At the ωB97M-V without VV10//ωB97X-D3(BJ) level, gaseous CoMe (name: methylcobalt) shows a dipole moment of 2.06 D.

At the transition-state theory on optB88-vdW//r2SCAN+rVV10 level, the reaction MoCl5 → MoCl4* + Cl* at a full inhibitor layer of 2,2,6,6-tetramethyl-3,5-heptanedione (enol) (bound by Hthd → C11H19O2* + ½ H2; 1.3 per nm²) on bare W(110) slab (lateral cell area 1.48 nm², under 10 Pa of gas) (remark: not checked against measurements; from a constrained structure, not a true saddle; other bonds change too; with estimated vibrations) shows a common logarithm of the net per-site reaction rate in s⁻¹ at 250 °C, competition from other reactions ignored of 4.1, a common logarithm of the net per-site reaction rate in s⁻¹ at 400 °C, competition from other reactions ignored of 4.1 and a common logarithm of the net per-site reaction rate in s⁻¹ at 550 °C, competition from other reactions ignored of 4.0.

At the a collision-limit estimate on PBE0-D3(BJ) level, the gas-phase reaction NHCl2 → NCl2 + H (remark: not checked against measurements) shows a maximum possible log10 k∞ at 200 °C, k∞ in s⁻¹ of -18.4, a maximum possible log10 k∞ at 300 °C, k∞ in s⁻¹ of -12.3 and a maximum possible log10 k∞ at 400 °C, k∞ in s⁻¹ of -8.0.

According to CCSD(T)//PBE0-D3(BJ), the gas-phase reaction PbEt4 → PbHEt3 + C2H4 (remark: not checked against measurements) has a reaction enthalpy ΔHr at T = 298 K of 99.9 kJ mol⁻¹.

According to rev-vdW-DF2, the reaction MoOBr3* → MoOBr2* + Br* on Mo/Si-terminated tetragonal MoSi2(110) (remark: this method puts whole depositions too far uphill) has a reaction energy with each species adsorbed separately of 0.11 eV.

At the r2SCAN ΔSCF level, zirconium on the silicon site neighboring a vacancy on the oxygen sublattice in α-quartz silica (space group P3221, #154) (charge 0, atom: O with 1 Si at 1.61 Å and 1 Zr at 1.92 Å, 1.9 Å from the defect) (remark: such values missed their lab check) shows an O 1s binding energy shift with respect to the pristine bulk of -0.89 eV, an initial-state O 1s binding-energy shift with respect to the pristine crystal of -0.15 eV and a screening contribution to the O 1s binding-energy shift with respect to the pristine crystal of -0.74 eV.

According to PBE0-D3(BJ), gaseous HfCl(OiPr)3 has a coordination bond length Hf-Cl, central atom to ligand of 2.375 Å, a coordination bond length Hf-O, central atom to ligand of 1.898 Å, a q(Hf) of the central atom, IAO of 1.47 e and an atoms-in-molecules (AIM) charge of the central Hf atom of 2.62 e.

At the transition-state theory on optB88-vdW//r2SCAN+rVV10 level, the reaction O-H* + Hf(MeCp)2Me(OMe) → O-Hf(MeCp)2(OMe)* + CH4 (Hf(MeCp)2Me(OMe) = methoxo(methyl)bis(methylcyclopentadienyl)hafnium) on β-Si3N4(0001) with 6.0 OH and 6.0 NH per nm² (1.50 nm² cell, gas at 10 Pa) (remark: not checked against measurements; the slab has a lower form; with estimated vibrations) shows an Arrhenius activation energy of the gaseous product's desorption step, 250 °C of 0.20 eV and a base-10 logarithm of the product desorption rate constant in s⁻¹ at 250 °C of 10.6.